LAK on r2SCAN geometries gives an O atom (bonded to 2 In and 1 Ga; to 3 In without the defect; 3.06 Å from the defect) at an O vacancy holding one H (charge -1; as H on metal; the missing O was bonded to 2 In, 1 Ga and 1 Zn; nearest metals Ga at 1.8 Å, Zn at 1.9 Å, In at 2.3 Å, In at 3.5 Å and In at 3.6 Å) in amorphous InGaZnO4 (cooled at 270 K/ps) (remark: such values missed their lab check; a learned potential made the glass; metals trap two of the electrons, and in HSE06 such forms are almost never as stable as charge +1; includes a lasting rearrangement of the glass) a ¹⁷O quadrupole coupling C_Q (eQV_zz/h) of 3.42 MHz.